transition-state theory on ωB97M-V//PBE0-D3(BJ) with Lindemann falloff predicts that the gas-phase reaction Al(EtCp)I2 → AlHI2 + cyclo[C(CHCH3)CHCHCHCH] (remark: this method missed its lab check on main-group rates; the saddle lies below the separated products; a bond opens before this saddle, over an unknown barrier) has a common logarithm of an upper bound to k in s⁻¹ at 300 °C, N2 bath gas at 100 Pa of -5.0.
r2SCAN+rVV10 predicts that one K adatom on unsupported graphene with a double vacancy whose 4 dangling bonds are each capped by one H (at the top of the penetration barrier) has an absolute out-of-plane displacement from the sheet mid-plane of 0.00 angstrom, a Bader charge of K of 0.77 e, a minimum K–H distance of 2.22 angstrom, a minimum K–C distance of 2.41 angstrom and a sheet distortion energy (E_dist) of 3.35 eV.
r2SCAN+rVV10 predicts that the band of the antisymmetric N-H stretch of hydrogen-bonded NH2 bonded to Hf and Si (one mode per cell) at the reacting site before the step N-HfCl3* + NH3 → N-HfCl2(NH2)* + HCl (earlier: HfCl4 binds at N-H and loses Cl as HCl) on β-Si3N4(0001) with 6.0 NH2 and 6.0 NH per nm² (1.5 nm² cell) has an average length of the stretching bonds of 1.019 angstrom, a bond-projected interatomic force constant in Cartesian coordinates of 38.7 eV/Å² and a HB length (H...N) of 2.11 angstrom.
HSE gives hexagonal titanium diboride (cell and coordinates from the r²SCAN meta-GGA) an average Fermi velocity of 7.77 ×10⁵ m/s.